{"compound": "Ca2NiP", "space_group": "Amm2, orthorhombic", "method": "r²SCAN", "e-ph coupling constant": 0.483, "300 K electron mean free path [nm]": 3.473}
{"compound": "YSc2InN4", "space_group": "P-42m, tetragonal", "method": "PET-MAD-S 1.6 (machine-learned potential)", "Hill-averaged shear modulus GH [GPa]": 41.01, "aggregate Young's modulus Y (VRH) [GPa]": 111.2, "maximum zone-centre phonon frequency ω_max of the modelled cell [cm^-1]": 600.6, "mixing enthalpy with respect to P-43m YSc3N4 and P-43m YIn3N4 [meV/atom]": -12.23, "Poisson's ratio from the Hill-averaged bulk and shear moduli": 0.356, "isotropic aggregate VP [km/s]": 6.305}
{"compound": "K3H2F", "space_group": "Immm, orthorhombic", "system": "at a pressure of 4.5 GPa", "method": "r²SCAN", "total (electronic + ionic) dielectric constant": 5.1}
{"compound": "Ti3Ir2NiGa2Al", "space_group": "Amm2", "method": "HSE06", "ΔEf [eV atom⁻¹]": -0.90}